Calculated properties

r2SCAN with HSE06 band edges predicts that Sn on Sb's site in YPtSb (F-43m) (in the growth that favours it most) (remark: Its formation energy is below zero at every Fermi level, so either the crystal takes up this defect in bulk, or a competing phase that would limit it isn't listed) has a formation energy with Fermi level in mid gap of -0.51 eV.
DFT (r2SCAN) predicts that Nb on Mo's site next to O on S's site in 2H-MoS2 (P63/mmc) has a lowest energy found relative to the nearest pair (charge -1, 3.98 Å apart) of 0.21 eV, a lowest energy found relative to the nearest pair (charge -1, 4.61 Å apart) of 0.24 eV and a lowest energy found relative to the nearest pair (charge -1, 5.08 Å apart) of 0.19 eV.
r2SCAN+rVV10 with HSE06 band edges gives the point defect V_O in Bi(HSeO3)(SeO3) (#9) (site 4a at 0.22 0.33 0.62, in the growth that favours it most) (remark: further charges may be stable) a formation energy with Fermi level at valence band top (charge +2) of -2.12 eV, a formation energy with Fermi level at valence band top (charge +1) of -0.65 eV and a formation energy with Fermi level at valence band top (charge 0) of 1.35 eV.
DFT (r2SCAN) gives a (110)-oriented Al8Ge surface (#139) (top layer a half layer of Al2Ge, then 3 Al) an outer atoms move out from slab middle (Al) of -0.06 Å and an outer atoms move out from slab middle (Ge) of -0.17 Å.